Computed values

With DFT (r2SCAN), we obtain for monoclinic FeCaBaN2 (C2/m) (remark: not the ground state) a closest atom–atom distance of 1.833 Å.

Calculations on monoclinic terbium niobate with DFT-PBEsol yield a closest atom–atom distance of 1.859 Å.

Calculations on monoclinic Ba3NF3 (P2_1/m) with DFT (r2SCAN) yield a closest atom–atom distance of 2.580 Å.

Calculations on monoclinic Cu5Au2Pd4 (C2/m) with DFT (r2SCAN) yield a closest atom–atom distance of 2.628 Å.

Calculations on ZnGePAs (Cc) with hybrid DFT (HSE06) yield a closest atom–atom distance of 2.341 Å.

With DFT (r2SCAN), we obtain for monoclinic ordered CoSn0.5Ge0.5 (P2_1/c) a closest atom–atom distance of 2.321 Å.

Calculations on monoclinic La2C2O (C2/c) with DFT-PBEsol yield a closest atom–atom distance of 1.324 Å.

With hybrid DFT (HSE06), we obtain for monoclinic Cd3Se2Te (Cc) a closest atom–atom distance of 2.656 Å.

With DFT (r2SCAN), we obtain for monoclinic Ni3Si4 (C2/m) a closest atom–atom distance of 2.278 Å.

Calculations on monoclinic Co2Ge3 (C2/c) with DFT (r2SCAN) yield a closest atom–atom distance of 2.264 Å.

With DFT (r2SCAN), we obtain for monoclinic Y5LaAs6 (C2/m) a closest atom–atom distance of 2.887 Å.

Calculations on monoclinic TaBa2N3 (C2/c) with hybrid DFT (HSE06) yield a closest atom–atom distance of 1.903 Å.

With hybrid DFT (HSE06), we obtain for monoclinic WTiO5 (Cm) a closest atom–atom distance of 1.658 Å.

With hybrid DFT (HSE06), we obtain for monoclinic ordered PbS0.4Se0.2Te0.4 (C2/m) a closest atom–atom distance of 3.003 Å.

With hybrid DFT (HSE06), we obtain for monoclinic ThK4O4 (C2/m) a closest atom–atom distance of 2.285 Å.

With hybrid DFT (HSE06), we obtain for monoclinic Al6PAs5 (C2) a closest atom–atom distance of 2.387 Å.

Calculations on monoclinic Bi2MgO4 (C2/m) with hybrid DFT (HSE06) yield a closest atom–atom distance of 2.047 Å.

With DFT (r2SCAN), we obtain for monoclinic CuRuO4 (P2_1/c) a closest atom–atom distance of 1.861 Å.

Calculations on a (110)-oriented surface of β-sodium borohydride (P4_2/nmc) (9.0 Å thick film) with hybrid DFT (HSE06) yield a closest atom–atom distance of 1.220 Å.

Calculations on monoclinic Ni7Zr2 (C2/m) with DFT (r2SCAN) yield a closest atom–atom distance of 2.325 Å.

With DFT-PBEsol, we obtain for Mg2Y6C (C2/m) a closest atom–atom distance of 2.412 Å.

With DFT (r2SCAN), we obtain for monoclinic Cu3AuPd (C2/c) a closest atom–atom distance of 2.559 Å.

Calculations on Cs6AlSb3 (P21/m) with DFT (r2SCAN) yield a closest atom–atom distance of 2.627 Å.

Calculations on monoclinic HgSn5Se6 (C2/m) with DFT-PBEsol yield a closest atom–atom distance of 2.937 Å.

With DFT (r2SCAN), we obtain for W7Mo5 (C2/m) a closest atom–atom distance of 2.735 Å.

With hybrid DFT (HSE06), we obtain for monoclinic ordered Cd0.5Zn0.5Se0.5Te0.5 (Cc) a closest atom–atom distance of 2.488 Å.

Calculations on monoclinic Ni5Pt2Fe2 (C2/m) with DFT-PBEsol yield a closest atom–atom distance of 2.434 Å.

Calculations on monoclinic Cu4Ru2La3 (C2/m) with DFT (r2SCAN) yield a closest atom–atom distance of 2.405 Å.

Calculations on MgCdHgTe3 (Cm) with hybrid DFT (HSE06) yield a closest atom–atom distance of 2.798 Å.

With DFT-PBEsol, we obtain for a (100)-oriented surface of tetragonal IrFeCaP2 (I-4m2) (5.8 Å thick film) (remark: doubtful: the cells may differ in a second way, such as a distortion that only some of them made, so their differences needn't come from the stated change) a closest atom–atom distance of 2.090 Å.

With hybrid DFT (HSE06), we obtain for monoclinic ZnSr2PAs (P2_1/m) a closest atom–atom distance of 2.279 Å.

Calculations on monoclinic Bi2Ag2Ba (P2_1/m) with DFT-PBEsol yield a closest atom–atom distance of 2.785 Å.